DFT results

We ran Boltzmann equation in r2SCAN on orthorhombic BeRh2O4 in Pnma (temperature: 300, grain: 20) and found that its mean lattice thermal conductivity at 300 K by the Boltzmann equation in r2SCAN is 67.11 W/(m K), its lattice thermal conductivity in its worst direction at 300 K by the Boltzmann equation in r2SCAN is 62.63 W/(m K), its ratio of the best direction's lattice thermal conductivity to the worst's at 300 K by the Boltzmann equation in r2SCAN is 1.18, its mean width of the phonons, as a share of their frequency, at 300 K by the Boltzmann equation in r2SCAN is 0.3 %, its share of the lattice thermal conductivity that is tunnelling between modes at 300 K by the Boltzmann equation in r2SCAN is 0.0 % and its lattice thermal conductivity in r2SCAN at 300 K in grains of 20 nm is 9.3 W/(m K).
We ran HSE06 on tetragonal Sr2ZnN2 in I4/mmm and found that its complexity factor of the electrons in HSE06 is 1.1, its density-of-states mass of the electrons in HSE06 is 0.40 mₑ, its electron mass in HSE06, in the lightest direction is 0.21 mₑ, its electron mass in HSE06, in the heaviest direction is 0.61 mₑ, its least vertical distance from the electrons' band to the next, near its edge, in HSE06 is 1.48 eV and its assured complexity factor of the electrons in HSE06 is 1.1.
When trigonal CaZrTa2N4 in P-3m1 is calculated with PBEsol, the energy of formation is -1.52 eV per atom.
We ran r2SCAN on hexagonal K2Zn2AlAs3 in P63mc and found that its volume is 24.7 Å³ per atom.
When monoclinic Li11O4(PO4) in P2 is calculated with r2SCAN, the energy of formation is -2.08 eV per atom.
We ran r2SCAN+rVV10, for the best-conducting or the mean polarisation on trigonal Y4Ga2Te3 in P-3m1 and found that its energy of the lowest plasmon for the best-conducting or the mean polarisation is 15.90 eV.
When 1T-NbS2 in P-3m1 is calculated with r2SCAN, the net moment is 0.00 μB per atom.
When tetragonal LiMgIn2 in P4/mmm is calculated with r2SCAN, the energy of formation is -0.24 eV per atom.